We ran r2SCAN meta-GGA on L12 Mn₃Ge (ε_biax = +1.6% in the (111) plane, all other strains zero) (remark: doubtful) and found that its D(E) averaged from about 0.2 eV below to about 0.2 eV above E_F is 0.747 states/eV per atom and its near-E_F spin polarization is -25.37 %. When C₁₂H₁₂S₄ [P2₁/c, No. 14] (under an applied pressure of 4 GPa) is calculated with optB88-vdW, the CBM effective mass is 5.96 m0. When AuSnAs [C2] is calculated with PET-OMat-S (machine-learned potential), the G_VRH is 17.50 GPa, the VRH Young's modulus is 46.72 GPa, the Hill-averaged Poisson ratio is 0.335, the longitudinal acoustic velocity (polycrystalline average) is 2.932 km/s, the speed of sound (shear waves, polycrystal) is 1.460 km/s and the Debye temperature derived from elastic moduli is 163.9 K. When AsP₃ [R3m, No. 160] (ε_biax = -2.25% in the (0001) plane, all other strains zero) is calculated with rev-vdW-DF2, the R at 589 nm is 42.87 %, the 589 nm refractive index is 4.412, the extinction coefficient at 589 nm is 1.265, the 193 nm refractive index is 1.178 and the extinction coefficient at 193 nm is 2.702. We ran r2SCAN meta-GGA on Nb₂W₂CN₂ [C2, No. 5] (C2 ordering) and found that its D(E) averaged from about 0.4 eV below to about 0.4 eV above E_F is 0.332 states/eV per atom and its E − E(Imm2 ordering) is -14.04 meV atom⁻¹. We ran DFT-LDA on Sc₂Si₄O₁₁ [P1̄, No. 2] (uniaxially strained by +1.6% along [100], zero transverse strain) (remark: doubtful) and found that its harmonic average of the effective mass of holes over crystal directions is 5.774 m0. When ordered HgTe₀.₃₇₅Se₀.₆₂₅ [Cm, No. 8] is calculated with rVV10, the heat of formation is -0.1 eV/atom. When Y₂TaNbPb₂ [P4̄m2, No. 115] is calculated with HSE06 hybrid DFT, the volume is 24 Å³/atom. When ZnTa₂O₆ [C2, No. 5] (-2.4% biaxial strain parallel to (001)) is calculated with DFT (PBEsol), the CBM effective mass is 0.94 m0. We ran DFT (PBEsol) on TiNi₃Ge₂ [P6₃/mmc, No. 194] (ε_[0001] = -2.4%, uniaxial) and found that its volume is 12 Å³/atom. When CuZnHgBSe₄ [I4̄, No. 82] is calculated with HSE06 hybrid DFT, the heat of formation is -0.4 eV/atom. We ran r2SCAN meta-GGA on Mg6S5Se [C222] (remark: doubtful) and found that its harmonic average of the effective mass of holes over crystal directions is 0.726 m0. We ran BEEF-vdW on AuCu₂Li [I4̄m2, No. 119] and found that its calculated energy gap is 0.0 eV. We ran DFT (PBEsol) on Ag₅Si₂ [P1̄, No. 2] and found that its volume is 16 Å³/atom. We ran r2SCAN meta-GGA on W₆NiGa [Pm3̄, No. 200] and found that its D(E) averaged from about 0.2 eV below to about 0.2 eV above E_F is 0.527 states/eV per atom. When FeCo₃Pd₃ [Cm, No. 8] is calculated with HSE06 hybrid DFT, the D(E) averaged from about 0.2 eV below to about 0.2 eV above E_F is 0.283 states/eV per atom, the near-E_F spin polarization is -23.03 % and the largest local magnetic moment (spin contribution) is 3.455 μB. We ran r2SCAN+D3(BJ) on C8H12O4 [P-1] (remark: doubtful) and found that its CBM effective mass is 4.47 m0. We ran r2SCAN meta-GGA on BiNiO₃ [R3c, No. 161] (ε_[0001] = -1%, uniaxial) and found that its volume is 11 Å³/atom. We ran DFT (PBEsol) on RuPb₂ [P4/mmm, No. 123] and found that its D(E) averaged from about 0.2 eV below to about 0.2 eV above E_F is 0.623 states/eV per atom, its avg. Fermi velocity v_F is 3.568 10⁵ m/s, its G_VRH is 15.69 GPa, its VRH Young's modulus is 43.85 GPa, its elastic constant C11 is 138.0 GPa and its elastic constant C12 is 61.75 GPa. We ran DFT (PBEsol) on Sc₅IrGa₂ [I4/mmm, No. 139] (using the Ti₅IrGa₂ cell parameters) and found that its bulk modulus K is 159 GPa. When In₄Al₂NAs₅ [P3m1, No. 156] (under an applied pressure of 3 GPa) is calculated with revM06, the calculated energy gap is 1.3 eV. We ran r2SCAN meta-GGA on Hf₄CrC₂N₃ [I4mm, No. 107] (remark: not the ground state) and found that its D(E) averaged from about 0.2 eV below to about 0.2 eV above E_F is 0.227 states/eV per atom, its near-E_F spin polarization is 7.05 % and its largest local magnetic moment (spin contribution) is 2.445 μB. We ran DFT (PBEsol) on ZrTi2V6 [C2/m] and found that its mass per unit volume is 6.208 g/cm3, its average nearest-neighbor distance ⟨d_NN⟩ is 2.526 Å, its a-axis lattice constant is 9.342 Å, its cell length b is 4.359 Å, its c lattice constant is 6.711 Å and its β (conventional cell) is 105.3 deg. When Hg₂Al₃GaTe₈ [C2, No. 5] is calculated with PBEsol0, the calculated energy gap is 2.5 eV. When MoSeTe [C2/m, No. 12] is calculated with TM, the D(E) averaged from about 0.2 eV below to about 0.2 eV above E_F is 0.305 states/eV per atom. We ran PBEsol+DMFT on Rh3Ga [Fm-3m] and found that its largest persistent d-electron local moment in the paramagnet is 0.340 μB, its instantaneous d-shell moment (maximum over sites) is 1.305 μB and its mass enhancement factor is 1.371. We ran DFT-LDA on AlSbSe [P2₁/m, No. 11] and found that its CBM effective mass is 0.60 m0. We ran r2SCAN meta-GGA on CoPt₂PdSi₄ [Pm, No. 6] and found that its mass per unit volume is 9.848 g/cm3, its average nearest-neighbor distance ⟨d_NN⟩ is 2.358 Å, its a-axis lattice constant is 5.415 Å, its cell length b is 3.500 Å, its c lattice constant is 5.942 Å and its β (conventional cell) is 90.45 deg. When SnTeS₄ [P1̄, No. 2] (ε_biax = +1% in the (100) plane, all other strains zero) is calculated with rev-vdW-DF2, the CBM effective mass is 0.57 m0. When C₄Te₆ [P2₁/c, No. 14] is calculated with HSE06+D3(BJ), the calculated energy gap is 0.9 eV. When V₂MoSn [Ama2, No. 40] (+1.5% biaxial strain parallel to (010)) is calculated with LAK, the calculated energy gap is 0.0 eV. We ran HSE06 hybrid DFT on Mg₂Cd₅Te₇ [R3m, No. 160] (+2.25% biaxial strain parallel to (0001)) and found that its volume is 36 Å³/atom.